First-principles data

Calculations on atomic F adsorbed on bare Pd(111) (coverage 0.95 per nm²) with rev-vdW-DF2 yield a shortest adsorbate–surface F–Pd distance of 2.25 Å.